Within GGA-PBEsol, the (010) facet of monoclinic Si3Ge2Sn [#8] (6.0 Å thick hydrogen-passivated film) is found to have an ionization energy of 4.7 eV.